Calculated properties

- InGaZnO4 (amorphous, low density, 5.24 g/cm³), Zn atom (bonded to 4 O; 3.34 Å from the defect) at an O vacancy holding one H (charge +1; as H on metal; the missing O was bonded to 2 Ga and 1 Zn; nearest metals Ga at 1.7 Å, Zn at 1.8 Å, Ga at 2.8 Å, Zn at 3.4 Å and Ga at 3.7 Å): LAK on r2SCAN geometries (remark: such values missed their lab check; a learned potential made the glass; the structure isn't a minimum in HSE06; includes a lasting rearrangement of the glass) ⁶⁷Zn quadrupole coupling constant (C_Q) 30.4 MHz